With r²SCAN+rVV10, we obtain for a vacancy of O at the 180° domain wall on (010) in polar orthorhombic (Pca21) HfO2 (with the tetragonal pattern kept and the polar layers in register, at -1% biaxial strain across the polar axis, charge +2, defect at (0.25, 0.25, 0.25) of the non-polar parent's cell, 4-fold O site, one defect per 53 Å² of wall, wall moving with oxygen staying in its cation tetrahedron) (remark: not checked against measurements) a barrier to domain-wall motion in the defect-free reference, same wall area of 0.213 eV.